ScInS3 (I4_1/amd, no. 141) by r2SCAN meta-GGA (remark: without LO-TO splitting) => highest optical phonon frequency at Γ 377 cm-1
CaSc2O4 (Pnma) by r²SCAN0 (remark: without LO-TO splitting) => highest optical phonon frequency at Γ 719 cm-1